Calculated properties

formula  case  theory  remark  Sn at 202 eV [eV Å²]  Sn at 606 eV [eV Å²]  Sn at 2022 eV [eV Å²]  Sn at 6065 eV [eV Å²]
pair of neutral Re and Os atoms in vacuum  osmium projectile, rhenium target at rest, energies in the laboratory system, classical scattering by the repulsive branch of the lowest state identified  scalar-relativistic r2SCAN  not checked against measurements  513  1070  2190  3900